compound & symmetry & method & result \\
\hline
Nb$_{2}$CoCa$_{2}$O$_{8}$ & C2/c & r2SCAN+U & hole mass (along c) 3.7 m_e; hole mass (along b) 5.4 m_e \\
CaCuSi & P-6m2 & DFT-r2SCAN & field gradient Vzz (Ca) -1.43 ×10²¹ V/m²; field gradient's asymmetry (Ca) 0.00; quadrupole coupling size (Ca) 1.41 MHz; highest NQR line (Ca) 0.303 MHz; field gradient Vzz (Cu) 5.76 ×10²¹ V/m²; field gradient's asymmetry (Cu) 0.00 \\
RuCu5Zn6 & Immm & DFT-r2SCAN & absorption of a small sphere in water (400 to 700 nm) 22 μm²/μm³; absorption of a small sphere in water (700 to 1350 nm) 3.4 μm²/μm³ \\
La3Ga2Al & P4/mmm & DFT-r2SCAN & volume 27.1 Å³/atom \\
SrIrSn2 & Cmcm & DFT-r2SCAN & elastic constant (C44) 34.0 GPa; elastic constant (C55) 68.6 GPa; elastic constant (C66) 31.8 GPa \\
FeVO3 & P21/c & r2SCAN+U & electrons per atom (filled shells, Fe 3d) 6.1; band centre from the valence band top (filled shells, Fe 3d) -3.49 eV; electrons per atom (filled shells, V 3d) 3.0; band centre from the valence band top (filled shells, V 3d) -3.66 eV; electrons per atom (filled shells, O 2p) 5.0; band centre from the valence band top (filled shells, O 2p) -4.35 eV \\
NpSr$_{2}$K$_{3}$O$_{6}$ & C2/m & DFT-HSE06 & calculated band gap 3.11 eV \\
Na2CaZn2S4 & C2/m & DFT-r2SCAN & volume 22.1 Å³/atom \\
UKCs$_{2}$S$_{4}$ & P2/m & r2SCAN+rVV10 & electron density of states mass 18 m_e; effective density of conduction states at 300 K 1.9e+21 per cm³; distance to the next conduction band of its spin 0.00 eV; hole density of states mass 26 m_e; effective density of valence states at 300 K 3.3e+21 per cm³; distance to the next valence band of its spin 0.16 eV \\
La$_{4}$SiSbSe$_{2}$ & P2/m & r2SCAN+rVV10 & nearest neighbours (La–Si) 3.06 Å; nearest neighbours (La–Se) 3.09 Å; nearest neighbours (La–Sb) 3.16 Å \\
Au$_5$ZnSn intermetallic & P4/mmm & DFT-r2SCAN & absorption of a small sphere in water (400 to 700 nm) 20 μm²/μm³; absorption of a small sphere in water (700 to 1350 nm) 2.4 μm²/μm³ \\
Sn$_{2}$Ca$_{6}$O & Fm$\bar{3}$m & DFT-r2SCAN & distance to the next valence band 0.09 eV \\
Au$_{4}$BaGe$_{3}$ & P4/mmm & DFT-r2SCAN & permittivity at 633 nm (ε1) -0.14; permittivity at 633 nm (ε2) 19 \\
AlICl$_{6}$ & P2$_{1}$ & r2SCAN+rVV10 & electron mass (at 2° from c) 3.8 m_e; electron mass (along b) 13 m_e; electron mass (at 2° from the normal to the bc plane) 28 m_e \\
SnCu$_{3}$S$_{4}$ & I$\bar{4}$2m & DFT-r2SCAN & formation energy -0.43 eV/atom \\
C$_{4}$H$_{18}$B$_{10}$N$_{2}$ & C2/c & r2SCAN+rVV10 & gap slope with pressure -48.4 meV/GPa; calculated gap slope with log volume 0.63 eV; calculated least direct gap slope with log volume 0.55 eV; hydrostatic bulk modulus 13.0 GPa \\